Compound & System & Functional & Remark & ¹⁴N NQCC [MHz] & Atomic spin population (Voronoi partitioning) [electrons] \\
\hline
h-boron nitride & magnesium at the boron position neighboring magnesium at the boron position, at the measured lattice, charge -1, spin 1/2, about C1 symmetry, nucleus: N with 1 B at 1.38 Å and 2 Mg at 1.92 to 2.00 Å, with the most spin & r2SCAN on HSE06 geometries & this charge is never the stable one & 4.12 & 0.766 \\